Task: estimate the vdW-DF3-opt1 result for orthorhombic Na4InI5 in Immm.
Answer: formation energy from the elements -1.38 eV atom⁻¹

Q: What does DFT (LDA) give for monoclinic Cs4MoWO4S4 in C2 (remark: doubtful: it includes the strain energy of another functional's geometry)?
A: The formation energy from the elements is -1.76 eV atom⁻¹.

Task: estimate the DFT (LDA) result for tetragonal BaAlGaTe4 in P-42m.
Answer: formation energy from the elements -0.82 eV atom⁻¹

Task: estimate the DFT-HSE06 result for tetragonal TiZrNi in I4mm (remark: doubtful: it includes the strain energy of another functional's geometry).
Answer: formation energy from the elements -0.21 eV atom⁻¹

Q: What does DFT-r2SCAN give for ZnAl2Se4 in I-4 (remark: doubtful: it includes the strain energy of another functional's geometry)?
A: The formation energy from the elements is -0.99 eV atom⁻¹.

Q: What does DFT-r2SCAN give for HfPtRhIn in F-43m?
A: The formation energy from the elements is -0.85 eV atom⁻¹.

Q: What does DFT-PBEsol give for elpasolite NaK2AlF6?
A: The formation energy from the elements is -3.20 eV atom⁻¹.

Q: What does DFT (LDA) give for orthorhombic Sc4S4TeSe in Imm2 (remark: doubtful: it includes the strain energy of another functional's geometry)?
A: The formation energy from the elements is -1.46 eV atom⁻¹.

Task: estimate the PET-MAD-S 1.6 (machine-learned potential) result for TlIn4I2Br3 in Imm2.
Answer: formation energy from the elements -0.78 eV atom⁻¹

Q: What does vdW-DF give for tetragonal Na3H2F in I4/mmm?
A: The formation energy from the elements is -1.27 eV atom⁻¹.

Q: What does WC give for rhombohedral AuInSe2 in R3m (remark: doubtful: it includes the strain energy of another functional's geometry)?
A: The formation energy from the elements is -0.13 eV atom⁻¹.

Q: What does OFR2 give for RhCu4 in I4/m?
A: The formation energy from the elements is 0.04 eV atom⁻¹.

Task: estimate the AM05 result for tetragonal PtCu2Al in I-4m2.
Answer: formation energy from the elements -0.49 eV atom⁻¹

Task: estimate the rVV10 result for monoclinic VPtSSe3 in Pm.
Answer: formation energy from the elements -0.51 eV atom⁻¹

Q: What does DFT-r2SCAN give for hexagonal Ba3NP in P6_3/mmc?
A: The formation energy from the elements is -0.93 eV atom⁻¹.

Task: estimate the DFT (LDA) result for triclinic Ba2IrBiO6 in P-1 (remark: doubtful: it includes the strain energy of another functional's geometry).
Answer: formation energy from the elements -2.22 eV atom⁻¹

Task: estimate the PET-OMAD-S (machine-learned potential) result for tetragonal Cu2SnGeP4 in I-4.
Answer: formation energy from the elements -0.03 eV atom⁻¹

Q: What does PET-OMat-S (machine-learned potential) give for Sb2Te3 in I41md?
A: The formation energy from the elements is 0.06 eV atom⁻¹.
As measured, Sb2Te3 (trigonal, R-3m) has a formation enthalpy of -57 kJ/mol.

Q: What does vdW-DF-cx give for tetragonal LaAu2Si2 in I4/mmm?
A: The formation energy from the elements is -0.70 eV atom⁻¹.

Task: estimate the DFT (LDA) result for tetragonal Ti2Ge in I4/mcm.
Answer: formation energy from the elements -0.64 eV atom⁻¹

Q: What does DFT-PBEsol give for orthorhombic K3AlP2 in Ibam?
A: The formation energy from the elements is -0.50 eV atom⁻¹.

Q: What does RPA@r2SCAN give for trigonal TaNbCSe2 in P3m1?
A: The formation energy from the elements is -0.90 eV atom⁻¹.

Q: What does DFT-HSE06 give for In2S3 in C2/c (remark: doubtful: it includes the strain energy of another functional's geometry)?
A: The formation energy from the elements is -0.56 eV atom⁻¹.
Experimentally, In2S3 (I41/amd) has a formation enthalpy of -356 kJ/mol.

Task: estimate the MACE-MPA-0 (machine-learned potential) result for Zr2Ti2PbAs in I4mm.
Answer: formation energy from the elements -0.54 eV atom⁻¹